Simulation summary

- ordered Hf0.75Ti0.25PtSn (P-43m), (100) face: r2SCAN meta-GGA (remark: may be polar) surface energy per unit area 2.0 J m-2
- ordered Hf0.75Ti0.25O2 (P-1), (-111) face: r2SCAN meta-GGA surface energy per unit area 1.4 J m-2
- β-FeSi2, (110) face, no spin: r2SCAN meta-GGA surface energy per unit area 1.9 J m-2
- intermetallic Ag2ZnIn7 (I4/mmm), (001) face: r2SCAN meta-GGA surface energy per unit area 0.5 J m-2
- Ga4GeSe4 (Pa-3), (100) face: r2SCAN meta-GGA surface energy per unit area 0.5 J m-2
- SiTe4 (P-4), (201) face: r2SCAN+rVV10 (remark: perhaps lowered by a distortion) surface energy per unit area 0.2 J m-2
- ordered IrSb2.25As0.75 (R3), (11-20) face: r2SCAN meta-GGA surface energy per unit area 1.1 J m-2
- RbScS2 (R-3m), (10-14) surface: r2SCAN meta-GGA surface energy per unit area 0.3 J m-2